Simulation summary

crystal	symmetry	case	method	nearest-neighbour Sb–Se distance, charge state +3 [angstrom]	off-center distance of the Sb dopant, charge state +3 [angstrom]	nearest-neighbour Sb–Se distance, charge state +1 [angstrom]	off-center distance of the Sb dopant, charge state +1 [angstrom]	nearest-neighbour Sb–Se distance, charge state 0 [angstrom]	off-center distance of the Sb dopant, charge state 0 [angstrom]
tetragonal ordered Mg0.5Zn0.5Se	P-4m2, #115	Sb dopant on a Mg site (Sb_Mg), an ordered alloy	r2SCAN+rVV10	2.53	0.01	2.76	0.03	2.73	0.80